Calculated properties

A neutral Te vacancy (site 1 of 5) in a sheet of Ge2Sb4Se3Te5 (28-atom cell) was studied in DFT (LDA), where its theoretical widest gap near the Fermi level equals 0.259 eV and its theoretical gap between filled and empty levels equals 0.259 eV.
Within DFT-PBE, MgCd₂Zn₂CoO₆ (space group Cm) is found to have a formation energy of -1.31 eV/atom.
A neutral Ga vacancy (site 5 of 5) in InGa5N6 (space group P3m1) (36-atom cell) was studied in DFT-HSE06 (remark: doubtful), where its theoretical widest gap near the Fermi level equals 0.713 eV.
Within PBE+D3(BJ), ZrTiTe₄ (space group P2/m) is found to have a mean spacing of the layers of 6.447 Å.
Within HSE06@PBE, alpha-CdSO₄(100) surface (6.6 Å slab) is found to have an electron affinity of 4.28 eV.
NiAs-type SnCu(10-10) surface (14.6 Å slab) was studied in DFT-PBE, where its surface energy equals 0.74 J/m2.
D022 TiAl₃(100) surface (space group I4/mmm) (7.6 Å slab) was studied in DFT-PBEsol, where its surface energy equals 1.98 J/m2.
Within DFT-PBEsol, beta-Co(111) surface (22.0 Å slab) is found to have a work function of 5.18 eV. In experiments on Co (fcc, Fm-3m), the work function is 5 eV.
V_N⁰ (site 3 of 4) in AlGa₃N₄ (space group P3m1) (32-atom simulation cell, with respect to the elemental phases) was studied in DFT-PBEsol, where its formation energy equals 3.57 eV.
Ge₃Si₅ (space group Cmm2) was studied in DFT (LDA), where its theoretical widest gap near the Fermi level equals 0.361 eV and its theoretical gap between filled and empty levels equals 0.361 eV.
Within DFT-PBE, V_Cu⁰ (next to 2 Ag, 7 Al and 3 Cu) in AgCu₄Al₅ (space group Cm) (supercell size: 30 atoms) is found to have a density of states within about 0.4 eV of the Fermi level of 0.210 states/eV per atom.
Ag₄Br₃Cl (space group Pm-3m) was studied in DFT-HSE06 (remark: doubtful: the step to a band edge, which was taken from another method's bands, may not hold here), where its theoretical band gap equals 2.00 eV.